We ran PW91 on the Mo₂Fe(112̄0) surface in #164 (8.7-Å-thick slab) and found that its total magnetic moment per atom is 0.83 μB per atom.